According to DFT-r2SCAN, substitutional arsenic on the antimony site (AsSb) in A15 Nb3Sb (1 out of 8) has a DOS near EF (about ±0.4 eV) of 0.657 states/eV per atom.
At the DFT (LDA) level, Si6C5Ge (P1) shows a DOS near EF (about ±0.4 eV) of 0.079 states/eV per atom.
According to DFT-PBE, a neutral hafnium vacancy defect (VHf) (site 1 of 2) in ordered Hf0.8Zr0.2N (R-3m, rhombohedral) (30-site supercell) has a DOS near EF (about ±0.4 eV) of 0.257 states/eV per atom.
At the vdW-DF-cx level, substitutional niobium on the tantalum site (NbTa) (site 1 of 2) in TaSiC2 (P3m1, trigonal) (1 out of 8) shows a DOS near EF (about ±0.4 eV) of 0.256 states/eV per atom.
At the DFT (LDA) level, substitutional copper on the palladium site (CuPd) in ThCr2Si2-type LaPd2As2 (1 out of 10) shows a DOS near EF (about ±0.4 eV) of 0.351 states/eV per atom.
At the revTPSS level, Nb4TaVC2N4 (Cm, monoclinic) shows a DOS near EF (about ±0.4 eV) of 0.482 states/eV per atom.
According to DFT-r2SCAN, V2MnFe (P4/mmm, tetragonal) (remark: doubtful) has a DOS near EF (about ±0.4 eV) of 0.734 states/eV per atom, a DOS spin polarization near EF of 24.73 % and a maximum site-projected spin moment of 1.765 μB.
At the LAK level, ordered Al1.5In0.5NAs (P3m1, trigonal) shows a DOS near EF (about ±0.4 eV) of 0.068 states/eV per atom.
According to WC, AuAg12In3 (Pmmm) has a DOS near EF (about ±0.4 eV) of 0.298 states/eV per atom.
At the AM05 level, a neutral cobalt-on-niobium antisite (CoNb) in ordered Ta0.5Nb0.5Co2 (F-43m, cubic) (24-site supercell) shows a DOS near EF (about ±0.4 eV) of 1.459 states/eV per atom, a DOS spin polarization near EF of -15.03 %, a net μ_spin per cell of 7.584 μB and a maximum site-projected spin moment of 1.092 μB.
At the DFT-PBEsol level, Mo6C5 (C2/m, monoclinic) shows a DOS near EF (about ±0.4 eV) of 0.590 states/eV per atom.
At the DFT-PBEsol level, a neutral tantalum vacancy defect (VTa) in CrB-type tantalum monoboride (28-site supercell) shows a DOS near EF (about ±0.4 eV) of 0.266 states/eV per atom.
According to DFT-PBEsol, Fe3NiP2 (Pmn2_1, orthorhombic) has a DOS near EF (about ±0.4 eV) of 0.707 states/eV per atom, a DOS spin polarization near EF of -44.01 % and a maximum site-projected spin moment of 1.592 μB.
At the DFT-PBE level, As substituting for Ge (site 5 of 5) in SnGe4 (Imm2) (6.25% As) shows a DOS near EF (about ±0.4 eV) of 0.148 states/eV per atom.
At the DFT-PBEsol level, K substituting for Ba in BaFe2PAs (I4mm) (1 in 5) shows a DOS near EF (about ±0.4 eV) of 0.756 states/eV per atom.
At the DFT-PBEsol level, HfZr2Ti3N6 (C2/m, monoclinic) shows a DOS near EF (about ±0.4 eV) of 0.414 states/eV per atom.